formula, symmetry, system, functional, substitution energy E_sub [eV]
Sc9ZrIn2, P4/mmm, "Hf substituting for Sc (site 1 of 4), 1 in 18", r²SCAN, 0.01